First-principles data

Crystal & Space group & Case & Method & Remark & Result \\
\hline
NbW$_{2}$Mo$_{2}$C$_{5}$ (niobium tungsten molybdenum carbide) & No. 156 & substitutional Ti on the W site (site 2 of 2), 1 out of 8 & r2SCAN & - & DOS within ~0.4 eV of E$_{F}$ 0.366 states/eV per atom \\
MoNbS$_{4}$ (molybdenum niobium sulfide) & No. 187 & -1.2% biaxial strain in the (0001) plane & GFN1-xTB (tight binding) & - & DOS within ~0.4 eV of E$_{F}$ 0.463 states/eV per atom \\
TaWS2Se2 & P3m1 & neutral W vacancy, 24-atom cell & PBE & - & DOS within ~0.4 eV of E$_{F}$ 0.632 states/eV per atom \\
Li-Mg compound LiMg$_{7}$ & No. 187 & substitutional Zr on the Li site, dopant: Zr, 11.1% & r2SCAN+D3(BJ) & - & DOS within ~0.4 eV of E$_{F}$ 0.367 states/eV per atom \\
SrInAl$_{2}$As (strontium indium aluminum arsenide) & No. 156 & substitutional Pb on the As site, 1 out of 6 & optB86b-vdW & - & DOS within ~0.4 eV of E$_{F}$ 0.342 states/eV per atom \\
Pt-Cu-Al compound Pt$_{5}$Cu$_{3}$Al$_{2}$ & No. 12 & substitutional Co on the Pt site (next to 6 Cu and 6 Pt), 1 out of 15 & PBEsol & - & DOS within ~0.4 eV of E$_{F}$ 0.541 states/eV per atom; near-E$_{F}$ spin polarization -10.74 %; total magnetic moment per cell 1.883 μ_B; highest spin moment of any atom 1.589 μ_B \\
Ir2NiSi6 & C2/m & - & revPBE & - & DOS within ~0.4 eV of E$_{F}$ 0.263 states/eV per atom \\
ZrNbN$_{2}$ (zirconium niobium nitride) & No. 51 & neutral N-site vacancy (next to 2 Nb and 4 Zr), supercell of 32 atoms & revTPSS & - & DOS within ~0.4 eV of E$_{F}$ 0.403 states/eV per atom \\
Ti4Nb3Al9 & P4/mmm & neutral Nb vacancy (site 1 of 2), 32-atom cell & PBEsol & doubtful: the average over energy may be far from the value at the Fermi level itself, and can even change the other way & DOS within ~0.4 eV of E$_{F}$ 0.653 states/eV per atom \\
NbSeTe & No. 187 & neutral Nb-site vacancy (next to 6 Te), supercell of 24 atoms & PBE & - & DOS within ~0.4 eV of E$_{F}$ 0.618 states/eV per atom \\
Ta2Nb13C6N9 & P1 & middle pair & r2SCAN & - & DOS within ~0.4 eV of E$_{F}$ 0.430 states/eV per atom; pair interaction energy E$_{int}$ (negative values indicate attraction) 0.015 eV \\
Si3GeC2 & P21 & - & optB86b-vdW & - & DOS within ~0.4 eV of E$_{F}$ 0.182 states/eV per atom \\